Task: estimate the HSE06 result for Al on La's site next to Y on La's site in hexagonal La2O3 in P-3m1 (charge -1, spin 1/2, about Cs symmetry, nucleus: La with 7 O at 2.34 to 2.74 Å, 6.64 Å from the atom with the most spin, mean of 2 alike) (remark: the isotropic part lacks core polarization).
Answer: ¹³⁹La A-tensor principal component (smallest in magnitude) 14.2 MHz, principal ¹³⁹La hyperfine coupling of second-largest magnitude 14.7 MHz and largest-magnitude principal value of the ¹³⁹La hyperfine tensor 15.1 MHz